Simulation summary

r2SCAN predicts that Mg2Zr3PdPt2Al [Amm2] has an absolute value of the nuclear quadrupole coupling constant of palladium of 76.6 MHz, a highest-frequency Pd NQR line of 22.4 MHz, a V$_{zz}$(Al) of 0.57 ×10²¹ V/m², an asymmetry parameter η of the Al EFG tensor of 0.71, an absolute value of the nuclear quadrupole coupling constant of aluminum of 2.02 MHz and a highest-frequency Al NQR line of 0.561 MHz.